Computed values

With PBEsol, we obtain for GaBP2 [P-4m2] (remark: doubtful: the cell and its end members may not have kept one structure) an energy of mixing ΔE$_{mix}$ (reference states: GaP and BP, both in space group F$\bar{4}$3m) of 218.0 meV per atom.